Simulation summary

Within HSE12s, a (010) slab of CaZnAs [C2/m] (10.5 Å film) is found to have a calculated band-gap energy of 0.82 eV. Zn3SSe2 [I-4m2] was studied in r2SCAN+D4, where its calculated band-gap energy equals 1.99 eV. Hf2Ni2GaBi [I-42d] was studied in HSE06, where its calculated band-gap energy equals 0.44 eV. The (110) surface of Mg2RhAu [P4/mmm] (6.9 Å film) was studied in PBEsol, where its calculated band-gap energy equals 0.00 eV.